Computed values

Compound; Symmetry; Case; Method; Remark; Result
Ir4Mo5Ni; P4/mmm; (110) surface, 7.7 Å film; HSE; -; density of states within about 0.2 eV of the Fermi level 0.655 states/eV per atom
Ag3Au2; Immm; (010) surface, 6.1 Å film; MS-B86bl; -; density of states within about 0.2 eV of the Fermi level 0.300 states/eV per atom
HfScTe4; P2/m; sheet, 2 layers; HSE12; -; density of states within about 0.2 eV of the Fermi level 0.323 states/eV per atom
Ag5Mg4Sn; P4/mmm; -; GGA-PBEsol; -; density of states within about 0.2 eV of the Fermi level 0.278 states/eV per atom
Nb3Rh; Fm-3m; (110) surface, 9.0 Å film; r²SCAN; -; density of states within about 0.2 eV of the Fermi level 0.831 states/eV per atom
Ag4AuBa5; P4/mmm; (110) surface, 5.6 Å film; r²SCAN; doubtful; density of states within about 0.2 eV of the Fermi level 0.843 states/eV per atom
Pt5Rh; -; (100) film, about 10 Å thick, with Ir for the outermost Pt; TM; -; density of states within about 0.2 eV of the Fermi level 1.645 states/eV per atom
α-SiZr; -; (110) surface, 5.0 Å film; r2SCAN+SOC; -; density of states within about 0.2 eV of the Fermi level 0.465 states/eV per atom
Au2NiZn2; -; (001) film, about 11 Å thick (on the ordered crystal's own axes); GGA-PBEsol; -; density of states within about 0.2 eV of the Fermi level 0.457 states/eV per atom
Co2Fe2Ni; I4mm; -; GGA-PBEsol; -; "density of states within about 0.2 eV of the Fermi level 1.083 states/eV per atom; spin polarisation near the Fermi level -37.51 %; shear modulus (Hill average) 86.46 GPa; Young's modulus (Hill average) 227.9 GPa; elastic constant C11 371.2 GPa; elastic constant C12 79.57 GPa"
Cu3Ni; I4/mmm; (100) surface, 5.3 Å film; HISS; -; density of states within about 0.2 eV of the Fermi level 0.212 states/eV per atom
Sc6Al2O; Fm-3m; (111) surface, 10.1 Å film; r²SCAN; -; density of states within about 0.2 eV of the Fermi level 1.181 states/eV per atom
GdGa2; P6/mmm; (11-20) surface, 6.3 Å film; GGA-PBEsol; -; "density of states within about 0.2 eV of the Fermi level 0.942 states/eV per atom; spin polarisation near the Fermi level -4.24 %; largest spin moment on one atom 7.082 μB"
NiPtSb4; P2/m; (110) surface, 9.5 Å film; r²SCAN; -; density of states within about 0.2 eV of the Fermi level 0.319 states/eV per atom
GeIrY; Pnma; (010) surface, 6.4 Å film; rev-vdW-DF2; -; density of states within about 0.2 eV of the Fermi level 0.624 states/eV per atom
BiMg5; P-62m; (10-10) surface, 14.4 Å film; rMS-RPBEl; -; density of states within about 0.2 eV of the Fermi level 0.532 states/eV per atom